DFT results

Calculations on the rubidium aluminum telluride RbAl3Te5 [Cm] with DFT-r2SCAN yield an optical dielectric constant of 5.99.
Calculations on Sr3O(O2)2 [I4/mmm] with DFT-r2SCAN yield an optical dielectric constant of 3.28, a lowest optical phonon frequency at Γ of -93 cm^-1 and a highest Γ-point phonon frequency including LO–TO splitting of 959 cm^-1.
With DFT-HSE06, we obtain for B2O3-I an optical dielectric constant of 2.56, a lowest optical phonon frequency at Γ of 106 cm^-1 and a highest Γ-point phonon frequency including LO–TO splitting of 1608 cm^-1.
Calculations on the yttrium beryllium oxide Y2BeO4 [Pnma] with DFT-r2SCAN yield an optical dielectric constant of 3.52, a lowest optical phonon frequency at Γ of 75 cm^-1, a highest Γ-point phonon frequency including LO–TO splitting of 1091 cm^-1 and a mean infrared-active phonon frequency of 215 cm^-1.
Calculations on the sodium beryllium aluminum fluoride Na2Be3Al2F14 [P21/m] with DFT-r2SCAN yield an optical dielectric constant of 1.68.
Calculations on Hf3SiO8 [Cm] with DFT-r2SCAN yield an optical dielectric constant of 4.35, a lowest optical phonon frequency at Γ of 93 cm^-1, a highest Γ-point phonon frequency including LO–TO splitting of 935 cm^-1 and a mean infrared-active phonon frequency of 193 cm^-1.
Calculations on CsRb2I6Br [Cm] with DFT-r2SCAN yield an optical dielectric constant of 4.08.
With DFT-r2SCAN, we obtain for the vanadium technetium oxide VTcO6 [P1] an optical dielectric constant of 7.21, a lowest optical phonon frequency of 152 cm^-1, a highest Γ-point phonon frequency including LO–TO splitting of 1060 cm^-1, a maximum principal refractive index n_max of 3.08 and a max. principal BEC of V of 9.19 e.
Calculations on the sodium zinc phosphide NaZnP [P4/nmm] with DFT-r2SCAN yield an optical dielectric constant of 7.87, a lowest optical phonon frequency of 117 cm^-1, a highest Γ-point phonon frequency including LO–TO splitting of 320 cm^-1 and a Na vibrational wavenumber (in phase with its own images) of 155 cm^-1.
With DFT-HSE06, we obtain for the cesium potassium bismuth fluoride CsK2BiF6 [Pmmm] an optical dielectric constant of 2.25, a lowest optical phonon frequency of 37 cm^-1 and a phonon ω_max of 373 cm^-1.
Calculations on the sodium lutetium fluoride Na3LuF6 [R3] with DFT-r2SCAN yield an optical dielectric constant of 1.93.
Calculations on GeIBr [Pnma] with DFT-r2SCAN yield an optical dielectric constant of 5.89.